Simulation summary

Formula & System & Method & Remark & Stable charge from the valence band maximum to the conduction band minimum of Si$_{0.25}$Ge$_{0.75}$ [e] \\
\hline
a Ge dangling bond (backed by two Si and one Ge) with added OH near the interface of SiO2 on relaxed Si0.25Ge0.75(001) & 0.9 Å into the Si0.25Ge0.75 from interface 1 & HSE06 hybrid DFT & one site in one model; shallow levels aren't counted; a lower structure may be missing & 0.00 \\